cobalt disilicide [#225], Pt incorporated on the Si sublattice | optB86b-vdW on r2SCAN geometries (remark: not checked against measurements) | solution energy (against bulk Pt and bulk Si): 0.94 eV
the reaction Al(N(CH3)2)2Cl* → Al(N(CH3)2)Cl* + N(CH3)2* on Al-terminated Al3Ta(110) | RPBE//rev-vdW-DF2 (remark: this method puts whole depositions too far uphill) | reaction energy (each species adsorbed separately): 0.19 eV
Si(100)-(2×1) with one H on each dimer atom and adsorbed N2H4, molecular adsorption, coverage 0.85 nm⁻² | r2SCAN+rVV10 | shortest nonbonded distance from adsorbate H to surface H: 2.19 Å | largest change in N-H bond length on adsorption: 0.006 Å | largest change in N-N bond length on adsorption: -0.002 Å
low-density a-InGaZnO4 model with ρ = 5.53 g·cm⁻³, O atom (bonded to 1 In, 1 Ga and 2 Zn; 3.98 Å from the defect) at interstitial H (charge +1; as a hydroxyl; nearest metals Zn at 2.3 Å, Ga at 2.4 Å, Zn at 2.8 Å, Zn at 2.9 Å and Zn at 3.1 Å) | HSE06 on r2SCAN geometries (remark: such values missed their lab check; a learned potential made the glass; the sign means little, as η is near 1) | quadrupole coupling C_Q of ¹⁷O: -2.63 MHz
BBB adsorbed on Rh(111) | RPBE//rev-vdW-DF2 (remark: the same calculation in rev-vdW-DF2 missed its lab check) | formation energy (against BH3(g) and H2(g)): -3.03 eV
monoclinic (P21/c) ZrO2 with Mg on 3.12% of the cation sites and compensating vacancies on 1.56% of the O sites, stress-free, one quasi-random Zr31MgO63 cell | PBEsol (remark: not checked against measurements) | shortest edge of the pseudocubic cell: 5.134 Å | middle edge of the pseudocubic cell: 5.196 Å | longest edge of the pseudocubic cell: 5.299 Å
rutile SnO2 [P42/mnm], Ge on Sn's site, neutral, 1e20 defects/cm³ | PBEsol (partly with r2SCAN force constants) + T-matrix and Boltzmann transport (remark: the same calculation in r2SCAN missed its lab check) | lattice thermal conductivity at 300 K (perpendicular to c): 30.3 W/(m K) | lattice thermal conductivity at 300 K (along c): 44.0 W/(m K)
Cl on O's site in amorphous In-Ga oxide (In:Ga = 1:5), at an O site originally bonded to Ga at 1.91 Å, Ga at 2.06 Å, Ga at 2.07 Å, In at 2.33 Å, Fermi level at the conduction band minimum, against ½Cl2 and ½O2 | r2SCAN (remark: a learned potential made the glass; not checked against measurements; one site in one model; includes a lasting rearrangement of the glass) | formation energy (charge +1): 1.85 eV
gas-phase ligand exchange Rh(cod)Cp + AlH3 → RhH(cod) + AlH2Cp, cod: 1,5-cyclooctadiene | transition-state theory with Eckart tunneling on PBE0-D3(BJ)//ωB97X-D3(BJ) (remark: not checked against measurements; in ωB97M-V at 300 °C it's limited by the products' separation, so only an upper bound; one step's saddle wasn't found in DFT) | log10 of the rate constant in cm³ molecule⁻¹ s⁻¹ (100 °C, high-pressure limit): -23.5 | log10 of the rate constant in cm³ molecule⁻¹ s⁻¹ (200 °C, high-pressure limit): -20.0 | log10 of the rate constant in cm³ molecule⁻¹ s⁻¹ (300 °C, high-pressure limit): -17.7 | log10 of the rate constant in cm³ molecule⁻¹ s⁻¹ (400 °C, high-pressure limit): -16.1
gallium mononitride, F–F complex (F_i–F_i), charge -1, spin 1/2, about Cs symmetry, nucleus: Ga with 4 N at 1.96 to 1.97 Å, 2.46 Å from the atom with the most spin | HSE06 (remark: the isotropic part lacks core polarization) | isotropic ⁶⁹Ga hyperfine coupling a: -85.0 MHz | axial ⁶⁹Ga hyperfine coupling b (A∥ = a + 2b): 2.49 MHz
RuF4 adsorbed on the (100) facet of RuAl with Al as the terminating layer | rev-vdW-DF2 (remark: this method missed its lab check) | adsorption energy (negative if bound): -8.38 eV | formation energy (against Ru(s), HF(g) and H2(g)): -4.31 eV
the gas-phase reaction BMe(NMe2)2 → B(NMe2)2 + Me | PBE0-D3(BJ) | B-C distance to the leaving ligand in the reactant: 1.588 Å | total Wiberg-Mayer bond order to the leaving ligand: 0.98 | relaxed force constant of the bond that breaks: 347 N/m | Bader charge on the leaving ligand in the reactant: -0.67 e | electronic dissociation energy to unrelaxed fragments: 477 kJ/mol
Pca2_1 HfO2 (101) slab in vacuum (8 cation layers), polar axis c, with 1 × (O²⁻ added on the positive face and O²⁻ taken off on the negative face) per 36 Å² cell | r2SCAN+rVV10 (remark: not checked against measurements) | effective coordination number in cation layer 1 (counted from the polarization's positive face): 4.4 | effective coordination number in cation layer 2 (counted from the polarization's positive face): 6.2 | effective coordination number in cation layer 3 (counted from the polarization's positive face): 7.1 | effective coordination number in cation layer 4 (counted from the polarization's positive face): 7.2 | effective coordination number in cation layer 5 (counted from the polarization's positive face): 6.7 | effective coordination number in cation layer 6 (counted from the polarization's positive face): 6.5
SiO2 on the basal planes of 4H-SiC, O atom (bonded to 1 C at 1.47 Å and 1 Si at 1.64 Å with an angle of 115°; bonded to the added C; 0.8 Å into the amorphous SiO2 from the interface at the Si face (0001) of 4H-SiC) at interstitial C (charge 0; 1.0 Å into the amorphous SiO2 from the interface at the Si face (0001) of 4H-SiC) in a stack | HSE06 ΔSCF (remark: atoms' shifts narrowly missed their lab check; one small model of the interface; a bond of the stack has broken) | core-level O 1s binding-energy shift (relative to the mean line inside the amorphous SiO2 without the defect): -0.91 eV
atomic O adsorbed on α-cristobalite SiO2(101) with 2.4 OSiMe3 and 2.4 OH per nm², coverage of 0.61 nm⁻² | HSE06-D3//r2SCAN+rVV10 (remark: not checked against measurements; distant slab atoms move, so it may depend on the cell's size; one of several forms of this termination; at best metastable, as a reacted form is lower in r2SCAN+rVV10; a bond of the surface opens) | adsorption energy (negative if bound): -1.27 eV | adsorption energy (against half a free O2 molecule): 1.44 eV
CHC adsorbed on Ir(211), 1.09 nm² surface supercell | rev-vdW-DF2 | work function (5.5 per nm²): 4.24 eV | mean Bader charge per adsorbate (5.5 per nm²): -0.49 e | work function (6.4 per nm²): 4.08 eV | mean Bader charge per adsorbate (6.4 per nm²): -0.48 e | work function (7.3 per nm²): 3.80 eV | mean Bader charge per adsorbate (7.3 per nm²): -0.48 e
amorphous Al2O3 on amorphous InGaZn4O7, O atom (bonded to 2 Al at 1.84 to 1.94 Å and 2 Zn at 2.04 to 2.09 Å; 3.1 Å from the defect's centre; 0.1 Å into the amorphous Al2O3 from the interface) at C on O's site with added H (charge 0; spin moment 1 μB; 1.4 Å into the amorphous InGaZn4O7 from the interface) in a stack | HSE06 (remark: one small model of the interface; includes a wider rearrangement of the stack; a lower structure may be missing) | intrinsic-atomic-orbital (IAO) charge of O (ground state): -1.09 e
Ru (0001), bare, MoO2Cl2 adsorbed on a full inhibitor layer of pyridine (bound by pyridine → pyridine*; 2.5 per nm²), 1.57 nm² surface unit cell | r2SCAN+rVV10 (remark: not checked against measurements; the inhibitors move aside, over an unknown barrier) | molecular adsorption energy (negative if bound): -2.45 eV
W (110), bare, HfCl4 adsorbed on a full inhibitor layer of 1,2-ethanedithiol (bound by ethanedithiol → C2H4* + 2 S* + H2; 2.0 per nm²), 1.48 nm² surface unit cell | optB88-vdW//r2SCAN+rVV10 (remark: not checked against measurements; the inhibitors move aside, over an unknown barrier) | molecular adsorption energy (negative if bound): -1.05 eV
one Cu atom on free-standing pristine monolayer GaSe | RPBE on r2SCAN+rVV10 geometries (remark: not checked against measurements) | barrier to pass through the sheet from its deepest site: 0.84 eV
gas-phase dissociative ionization e⁻ + NiCl2(NMe3) → NiCl(NMe3)⁺ + Cl + 2 e⁻ | ωB97M-V//ωB97X-D3(BJ) (remark: not checked against measurements) | thermochemical threshold energy at 0 K: 10.84 eV
ion-pair process e⁻ + FeH(CO)3 → [FeH(CO)2]⁻ + [CO]⁺ + e⁻ (gas phase) | r2SCAN-D4//ωB97X-D3(BJ) (remark: not checked against measurements; the double hybrid and the other functionals disagree) | thermochemical threshold energy at 0 K: 13.89 eV
the reaction AlH2I* → AlHI* + H* on Al-terminated γ-TiAl(110) | rev-vdW-DF2 (remark: this method puts whole depositions too far uphill; a bond is so stretched that an adsorbate may be little more than its pieces) | reaction energy (each species adsorbed separately): -0.28 eV
interstitial B at the Σ5 (310)[001] symmetric tilt grain boundary in bcc Mo, one B atom per 0.31 nm² of boundary, pulled along its normal at 0 K with the lateral lattice held, 52-site bicrystal 5.2 Å across at its narrowest with boundaries 13 Å apart, strain counted from the clean bicrystal's length | r2SCAN | distance between the Mo-Mo neighbours that the load stretches most (at the highest stress): 3.96 Å | radius of the largest void, to the nearest nucleus (at the highest stress): 2.5 Å | largest lateral slip between neighbouring atoms (at the highest stress): 0.7 Å